Simulation summary

compound	system	theory	shortest centre–ligand Y–Cl bond distance [Å]	longest Y–Cl distance from the central atom to a ligand [Å]	yttrium–nitrogen distance [Å]	θ$_{min}$(Cl–Y–Cl) [deg]	maximum Cl–Y–Cl valence angle [deg]	narrowest Cl–Y–N angle [deg]
gaseous YCl3(NCMe)⁺	doublet, cation of: (acetonitrile)trichloroyttrium	ωB97X-D3(BJ)	2.382	2.534	2.362	62	122	112